DFT results

1. Ag2Pt9Cr [P4/mmm, no. 123]: hybrid DFT (HSE06) net magnetic moment μ 0.27 μB per atom
2. Rh2FeS4 [P-1, no. 2], using the FeRh2Se4 cell parameters: DFT (PBEsol) net magnetic moment μ 0.00 μB per atom
3. MnCuRbTe2 [I-4m2, no. 119], +2.4% [001] uniaxial strain: SCAN+rVV10 net magnetic moment μ 1.00 μB per atom
4. PuNTe [P4/nmm, no. 129], ε_biax = +1% in the (001) plane: DFT (r2SCAN) net magnetic moment μ 1.15 μB per atom
5. Mn3TaZr2 [P4/mmm, no. 123]: DFT (r2SCAN) net magnetic moment μ 0.89 μB per atom
6. FeGeO2 [Cm]: r2SCAN+rVV10 net magnetic moment μ 0.00 μB per atom
7. Ni5Fe [P4/mmm, no. 123]: DFT (PBEsol) net magnetic moment μ 0.94 μB per atom
8. epsilon-tricobalt nitride: hybrid DFT (HSE06) net magnetic moment μ 1.00 μB per atom
9. PbCoRh2 [I4/mmm, no. 139]: vdW-DF2 net magnetic moment μ 0.55 μB per atom
10. AlB2-type chromium diboride: DFT (r2SCAN) net magnetic moment μ 0.67 μB per atom
11. VHf2SeS5 [Cm], at 2 GPa: rVV10 net magnetic moment μ 0.11 μB per atom
12. Hf5MoCo4 [P4/mmm], +1.5% shear strain between [100] and [001]: v2-sregTM net magnetic moment μ 0.33 μB per atom
13. ReOsO6, nanosheet, +0.8% in-plane biaxial strain: DFT (r2SCAN) net magnetic moment μ 0.15 μB per atom
14. W2Ru7Co3 [Pm]: hybrid DFT (HSE06) (remark: doubtful: the cells may be in different spin or electronic states, so their differences needn't come from the stated change) net magnetic moment μ 0.47 μB per atom
15. C12H20CoN2O12 [C2/m, no. 12]: r2SCAN+rVV10 net magnetic moment μ 0.06 μB per atom
16. Zn3MgEu4Ge4 [Imm2, no. 44]: hybrid DFT (HSE06) net magnetic moment μ 2.34 μB per atom